SnCd2Zn4O8 (I4/mmm, No. 139) by r²SCAN (remark: doubtful: the cell and its end members may not have kept one structure) => energy of mixing from Cd6SnO8 and Zn6SnO8 in the Fm-3m structure 81.05 meV/atom